DFT results

Task: estimate the GFN1-xTB (tight binding) result for NbMo₃Se₈ [Pmm2, orthorhombic] (biaxial ε_∥ = -0.75%, (001) plane) (remark: doubtful: it relaxed to a cell whose proportions differ from the given one's by over 8%).
Answer: density of states within about 0.4 eV of the Fermi level 0.318 states/eV per atom, energy relative to the unstrained cell 0.740 meV/atom and mean in-plane stress, positive in tension -0.883 GPa

Q: What does PBE+D3(BJ) give for Cu₂SnS₃ [Cc, monoclinic] ((001) in-plane biaxial strain of -3%, no out-of-plane cell relaxation)?
A: The calculated band gap is 0.00 eV.

Q: What does SevenNet-l3i5+D3(BJ) (machine-learned potential) give for SnGeSi4N8 [Pm]?
A: The volume is 11.7 Å³ per atom.

Task: estimate the DFT-PBEsol result for WMoN2 [P3m1] (-4.5% biaxial strain in the (0001) plane).
Answer: strain normal to the (0001) plane 3.125 %

Q: What does DFT-r2SCAN give for PdAu₂Cu [P3m1, trigonal] (P = 8 GPa)?
A: The lattice constant a is 2.770 Å, the lattice constant c is 8.994 Å, the density is 15.67 g/cm³, the mean distance to the nearest neighbour is 2.643 Å and the mean distance from the Cu site to its 12 nearest neighbours is 2.693 Å.

Task: estimate the DFT-r2SCAN result for YSc₂InN₄ [I4/mmm, tetragonal].
Answer: mean electron mass 0.36 electron masses

Q: What does DFT-PBE give for CsInHf2O6 [P4/mmm] (at 6 GPa) (remark: doubtful: the gap is so narrow that the bands may be inverted)?
A: The hole mass (harmonic mean over directions) is 2.176 m_e.

Q: What does WC give for TiTaGe₂ [P4/mmm, tetragonal]?
A: The density of states within about 0.2 eV of the Fermi level is 0.699 states/eV per atom and the mean Fermi velocity is 3.937 10⁵ m/s.

Q: What does DFT-PBEsol give for SrCaCd₄Sb₄ [P-3m1, trigonal] (biaxial ε_∥ = +0.5%, (0001) plane)?
A: The calculated band gap is 0.00 eV.

Q: What does SevenNet-0 (machine-learned potential) give for Al₄P₂AsSb [Pmm2, orthorhombic] (+3% uniaxial strain parallel to [001])?
A: The volume is 23.4 Å³ per atom.

Task: estimate the DFT-r2SCAN result for Fe₇Co [Cmmm, orthorhombic].
Answer: volume 11.6 Å³ per atom

Task: estimate the DFT-PBEsol result for GaAl₅P₆ [Cm, monoclinic] (-0.8% uniaxial strain parallel to [010]).
Answer: longest distance from Al to its first shell of neighbours 2.371 Å and mean transverse strain 0.207 %